C$_{15}$H$_{13}$N$_{3}$O$_{3}$ [P-1] was studied in r²SCAN+rVV10, where its ΔE$_{hull}$ equals 333 meV atom⁻¹, its cohesive energy of the solid equals 5.03 eV per atom and its crystal density equals 1.43 g/cm^3.
Within DFT (r2SCAN), Pt3In2As [Cmcm] is found to have an average Bader volume per Pt atom of 21.3 Å^3, an average Bader volume per In atom of 17.3 Å^3 and an average Bader volume per As atom of 16.3 Å^3.
Within DFT (r2SCAN), CdCaPH [P6$_{3}$mc] is found to have a formation energy per atom of -0.70 eV per atom.
Within DFT (r2SCAN), full-Heusler Ga$_{2}$RhLi is found to have a bulk modulus K of 126 GPa.
Within DFT (r2SCAN), AuSc$_{2}$ [Pnma] is found to have a shear modulus G of 36.1 GPa, a Young's modulus of 95.6 GPa, a ν of 0.32, a crystal density of 7.47 g/cm^3, a hydrostatic bulk modulus of 89.3 GPa and an elastic anisotropy (universal index) of 0.67.
Zn$_{2}$CuY$_{2}$ [C2/m] was studied in DFT (r2SCAN), where its elastic constant C$_{11}$ equals 90.7 GPa, its elastic constant C$_{12}$ equals 60.5 GPa, its elastic constant C$_{13}$ equals 51.5 GPa, its elastic constant C$_{22}$ equals 119 GPa, its elastic constant C$_{23}$ equals 54.6 GPa and its elastic constant C$_{33}$ equals 111 GPa.
Measurements on Fe10V2Y (ThMn12 type, I4/mmm) find a saturation moment per atom of 1.093 μB (293 K). Fe$_{10}$V$_{2}$Y [Immm] was studied in r²SCAN + spin-orbit coupling, where its magnetocrystalline anisotropy K equals 0.68 MJ/m³, its anisotropy energy E$_{ani}$ equals 0.062 meV per magnetic atom, its anisotropy field equals 1.3 T, its magnetic hardness parameter κ equals 0.70, its upper bound on (BH)_max equals 346 kJ/m³ and its spin magnetization equals 1.32 T.
Within DFT (r2SCAN), ZrNi5Zn7 [Imm2] is found to have a hyperbolic window width of 0.00 eV and a mean imaginary dielectric constant ε₂ due to interband transitions at wavelengths of 800 to 2500 nm of 49.
Within DFT (r2SCAN), Eu$_{5}$Ge$_{3}$ [I4/mcm] is found to have a theoretical VBM–CBM gap of 0.00 eV.
In$_{2}$AuY [I4/mmm] was studied in DFT (r2SCAN), where its ρ × λ (worst axis) equals 26.7 ×10⁻¹⁶ Ω m².
Within r²SCAN+rVV10 shifted to the HSE06 gap, C12H10Cd2N16 [P-1] is found to have a theoretical absorption onset relative to the band gap of 0.02 eV, a direct absorption edge (α = 10 μm⁻¹) of 3.03 eV, an absorption coefficient at 589 nm from direct transitions of 0.00 per μm and an ideal solar cell efficiency for a 0.5 μm thick absorber with direct absorption only of 10.4 %.
C$_{16}$H$_{17}$ClO [P-1] was studied in r²SCAN+rVV10, where its average electron effective mass equals 6.40 m₀.
Within DFT (r2SCAN), GaPd$_{2}$Y [Pnma] is found to have a ρ × λ (worst axis) of 22.8 ×10⁻¹⁶ Ω m².
SrCmIO$_{6}$ [P-31c] was studied in DFT (r2SCAN), where its ΔE$_{hull}$ equals 27 meV atom⁻¹, its cohesive energy of the solid equals 4.61 eV per atom, its crystal density equals 6.57 g/cm^3, its total magnetic moment equals 0.00 μB per formula unit and its formation energy with SOC equals -1.940 eV per atom.
Bi$_{2}$LaLi$_{3}$ [P-3m1] was studied in r²SCAN shifted to the HSE06 gap, where its theoretical absorption onset relative to the band gap equals 0.76 eV, its direct absorption edge (α = 10 μm⁻¹) equals 1.33 eV, its absorption coefficient at 589 nm from direct transitions equals 44 per μm and its ideal solar cell efficiency for a 0.5 μm thick absorber with direct absorption only equals 4.2 %.
Th$_{3}$Ce$_{3}$O$_{11}$ [Pm] was studied in r²SCAN+U, where its formation energy per atom equals -4.04 eV per atom.
Within r²SCAN+U, Ba2NiTaO6 [Fm-3m] is found to have a V$_{zz}$(Ba) of 0.00 ×10²¹ V/m², a V$_{zz}$(Ni) of 0.00 ×10²¹ V/m², a V$_{zz}$(Ta) of 0.00 ×10²¹ V/m², a V$_{zz}$(O) of 7.63 ×10²¹ V/m², a η$_{Q}$(O) of 0.00 and a modulus of the oxygen nuclear quadrupole coupling e²Qq/h of 4.72 MHz.
Within DFT (r2SCAN), HfBiGe$_{2}$O$_{8}$ [I-4m2] is found to have a Fermi-level DOS including spin-orbit effects of 0.19 per eV per atom.
Th$_{2}$CeSr$_{3}$N$_{6}$ [C2/m] was studied in DFT (r2SCAN), where its number of electrons in occupied 5d states per Ce atom equals 1.8, its normalized first moment of the occupied Ce 5d projected density of states about the VBM equals -1.81 eV, its number of electrons in occupied 4f states per Ce atom equals 0.9, its normalized first moment of the occupied Ce 4f projected density of states about the VBM equals -0.81 eV, its number of electrons in occupied 6d states per Th atom equals 1.9 and its normalized first moment of the occupied Th 6d projected density of states about the VBM equals -1.88 eV.
ZnEu$_{2}$BaO$_{5}$ [Pnma] was studied in DFT (r2SCAN), where its average electron effective mass equals 10.00 m₀.
Ga$_{2}$CuPdSc$_{4}$ [R-3m] was studied in DFT (r2SCAN), where its electronic DOS at the Fermi energy equals 0.49 per eV per atom.
Within DFT (r2SCAN), Sn$_{2}$PtPd$_{9}$ [P4/mmm] is found to have an average volume per atom of 15.7 Å3/atom.
Within DFT (r2SCAN), Rh$_{2}$CoTi$_{3}$ [P4/mmm] is found to have a net magnetic moment μ of 0.00 μB/atom.
Within r²SCAN+rVV10, C26H18Cl6FeN10S2 [P-1] is found to have a formation energy per atom of -0.01 eV per atom.